Calculated properties

Crystal; Symmetry; System; Functional; Closest separation of the Pb atom pair [Å]
PbGa9Pd2; P1; dopants on nearby sites; PBEsol; 3.297